Calculated properties

- orthorhombic Ta-W compound TaW$_{2}$ (space group Fmmm, #69), (001) surface, film 6.7 angstroms in thickness: EAM (force field) specific surface energy 2.52 J m-2
- TaSTe (space group I-4m2), (001) surface, 5.2 Å film: PET-OMAD-S (machine-learned potential) (remark: doubtful) specific surface energy 0.50 J m-2
- orthorhombic Ni-In-Bi compound Ni$_{2}$InBi (space group Pmn2$_{1}$, #31), (100) surface, film 6.0 angstroms in thickness: DFT-PBEsol specific surface energy 1.10 J m-2
- YInN2 (space group P4/nmm), (100) surface, 3.4 Å film: SevenNet-0 (machine-learned potential) specific surface energy 1.23 J m-2
- monoclinic sodium manganese fluoride NaMnF$_{4}$ (space group P2$_{1}$/c, #14), (001) surface, film 8.4 angstroms in thickness: PBEsol+U (remark: doubtful: it includes the strain energy of another functional's geometry) specific surface energy 0.38 J m-2
- orthorhombic cobalt nickel boride CoNiB$_{2}$ (space group Amm2, #38), (010) surface, film 7.3 angstroms in thickness: DFT (LDA) (remark: doubtful: it includes the strain energy of another functional's geometry) specific surface energy 3.37 J m-2
- tetragonal Zr$_{2}$CN (space group P4/mmm, #123), (110) surface, film 13.8 angstroms in thickness: DFT (LDA) (remark: doubtful: it includes the strain energy of another functional's geometry) specific surface energy 1.81 J m-2
- zinc-blende cadmium sulphide, (110) surface, film 10.3 angstroms in thickness: PET-OMat-S (machine-learned potential) specific surface energy 0.36 J m-2
- orthorhombic ordered Ga$_{0.8}$Al$_{0.2}$Sb (space group Imm2, #44), (100) surface, film 4.3 angstroms in thickness: DFT (r2SCAN) specific surface energy 0.48 J m-2
- rhombohedral GaInNAs (space group R3m, #160), (11$\bar{2}$0) surface, film 7.6 angstroms in thickness: PET-MAD-S 1.6 (machine-learned potential) specific surface energy 0.67 J m-2
- monoclinic ordered W$_{0.4}$Mo$_{0.6}$ (space group C2/m, #12), (100) surface, film 19.2 angstroms in thickness: DFT-PBEsol specific surface energy 3.41 J m-2
- orthorhombic lithium barium silicide Li$_{2}$BaSi (space group Pmmn, #59), (100) surface, film 9.3 angstroms in thickness: MACE-MPA-0 (machine-learned potential) specific surface energy 0.54 J m-2